DFT results

intermetallic La3Mg2Ag3In (Amm2); DFT-r2SCAN; elastic shear modulus 13 GPa; Young's modulus 36 GPa
LiTa6O15 (Pmc21); DFT-r2SCAN; elastic shear modulus 81 GPa; Young's modulus 211 GPa
Mg2TeSe (R3m); r2SCAN+rVV10; elastic shear modulus 15 GPa; Young's modulus 40 GPa
Ag13Zn2 (C2/m); DFT-r2SCAN; elastic shear modulus 29 GPa; Young's modulus 79 GPa
intermetallic ThCu3 (Cmcm); DFT-r2SCAN; elastic shear modulus 33 GPa; Young's modulus 91 GPa
strontium zinc oxysulfide (P6_3mc); DFT-r2SCAN; elastic shear modulus 34 GPa; Young's modulus 87 GPa
cesium tantalum tungsten oxide (CsTaWO6) (Ima2); DFT-r2SCAN; elastic shear modulus 71 GPa; Young's modulus 175 GPa
LaIr2B2C (I4/mmm); DFT-r2SCAN; elastic shear modulus 80 GPa; Young's modulus 215 GPa
sodium cadmium chloride (Na2Cd3Cl8) (R-3m); r2SCAN+rVV10; elastic shear modulus 9 GPa; Young's modulus 24 GPa
RuRh (Pmma); DFT-r2SCAN; elastic shear modulus 141 GPa; Young's modulus 368 GPa
sodium strontium tantalum oxide (Na3SrTa4O12) (Amm2); DFT-r2SCAN; elastic shear modulus 100 GPa; Young's modulus 245 GPa
cobalt rhodium palladium arsenide (Co23Rh24PdAs24) (Pm); DFT-r2SCAN; elastic shear modulus 60 GPa; Young's modulus 165 GPa
copper aluminum silicide (Cu8AlSi2) (Immm); DFT-r2SCAN; elastic shear modulus 61 GPa; Young's modulus 161 GPa
PtC8S4F12 (P2_1/c); r2SCAN+D4; elastic shear modulus 5 GPa; Young's modulus 12 GPa
Hg3O(AsO4) (P2_1/c); DFT-r2SCAN; elastic shear modulus 16 GPa; Young's modulus 43 GPa
BaSr15O16 (Im-3m); r2SCAN+rVV10; elastic shear modulus 59 GPa; Young's modulus 147 GPa
intermetallic Y6Ni2Pt (Immm); DFT-r2SCAN; elastic shear modulus 26 GPa; Young's modulus 70 GPa
intermetallic Ta4FeGa (P4/mcc); DFT-r2SCAN; elastic shear modulus 117 GPa; Young's modulus 294 GPa
lead magnesium cadmium oxide (PbMgCdO4) (P4_122); DFT-r2SCAN; elastic shear modulus 44 GPa; Young's modulus 119 GPa
YCoPO (P4/nmm); DFT-r2SCAN; elastic shear modulus 63 GPa; Young's modulus 160 GPa
lutetium ruthenium boride (LuRu3B2) (P6/mmm); DFT-PBEsol; elastic shear modulus 118 GPa; Young's modulus 305 GPa
Ta9O21(PO4) (I-4); r2SCAN+rVV10; elastic shear modulus 89 GPa; Young's modulus 232 GPa
silver zinc tungsten nitride (AgZn18W17N36) (P-6m2); DFT-r2SCAN; elastic shear modulus 105 GPa; Young's modulus 279 GPa
CaFeO(AsO4) (P-1); r2SCAN+U; elastic shear modulus 52 GPa; Young's modulus 134 GPa